## tetragonal RhNiCu in I4mm, -1% isotropic strain within the (001) plane
rSCAN results
total magnetic moment per atom: 0.5 Bohr magnetons per atom

## Fe2CoAl in P4/mmm, +3% shear strain between [110] and [001]
DFT (PBEsol) results
total magnetic moment per atom: 1.4 Bohr magnetons per atom

## orthorhombic CsFeTlF₆ in Imma
PBE+U results
total magnetic moment per atom: 0.0 Bohr magnetons per atom

## monoclinic CsMnNiF₅ in C2/c
DFT (r2SCAN) results
total magnetic moment per atom: 0.0 Bohr magnetons per atom

## Mn6GeSi in P4/mmm, on the lattice of Ru6GeSi
DFT (PBE) results
total magnetic moment per atom: 1.9 Bohr magnetons per atom

## beta-Cu2P2O7 in C2/m, on the lattice of Mn2P2O7
DFT (PBE) results
total magnetic moment per atom: 0.2 Bohr magnetons per atom

## orthorhombic Cu₂CoPtAl₄ in Cmmm, (100) in-plane biaxial strain of +2%, no out-of-plane cell relaxation
DFT (PBEsol) results
total magnetic moment per atom: 0.1 Bohr magnetons per atom

## orthorhombic lithium iron nitride (Li₃FeN₂) in Ibam, +1.8% shear deformation between [001] and [100]
rSCAN results
total magnetic moment per atom: 0.4 Bohr magnetons per atom

## Sr2Cr2O5 in Pbam
DFT (r2SCAN) results
total magnetic moment per atom: 0.0 Bohr magnetons per atom

## trigonal titanium(III) chloride (TiCl₃) in P-31m
DFT (LDA) results
total magnetic moment per atom: 0.2 Bohr magnetons per atom

## cubic CrMn₂Sn in Fm-3m, at the lattice parameters of WMn₂Sn
revPBE results
remark: doubtful: the cells may be in different spin or electronic states, so their differences needn't come from the stated change
total magnetic moment per atom: 0.3 Bohr magnetons per atom

## CrTaSe4, sheet
HSEsol results
total magnetic moment per atom: 0.5 Bohr magnetons per atom

## tetragonal WCo₄Ni₃ in P-4m2
DFT (PBEsol) results
total magnetic moment per atom: 0.7 Bohr magnetons per atom

## cubic W₂MoCo₂₀C₆ in Fm-3m
DFT (PBE) results
total magnetic moment per atom: 0.3 Bohr magnetons per atom

## orthorhombic CrCoBr₄ in Cmmm, at 4 GPa
DFT (r2SCAN) results
total magnetic moment per atom: 0.2 Bohr magnetons per atom

## tetragonal CaAgCoAs₂ in I-4m2, (001) in-plane biaxial strain of -1.5%, no out-of-plane cell relaxation
AM05 results
total magnetic moment per atom: 0.0 Bohr magnetons per atom